Simulation summary

Compound	Space group	Theory	Plasma frequency ω$_{p}$ [eV]	Fermi velocity v$_{F}$ (rms) [×10⁵ m/s]	Interconnect figure of merit ρλ [×10⁻¹⁶ Ω m²]	Minimum plasma frequency [eV]	ω$_{p}$,max [eV]	ρλ product along the best axis [×10⁻¹⁶ Ω m²]
Sr$_{2}$Au$_{3}$ZnSb$_{4}$	No. 115	r²SCAN+rVV10	4.36	9.33	26.4	1.21	5.27	18.3
Ag$_{8}$GaAl$_{4}$	No. 38	r2SCAN	5.78	9.10	14.0	4.58	6.56	11.3
SrPdSn	C2/m	r2SCAN	3.63	5.28	21.8	2.42	4.41	14.8
SrAg$_{2}$O$_{3}$	No. 59	r2SCAN	3.94	6.20	19.8	0.35	6.79	6.66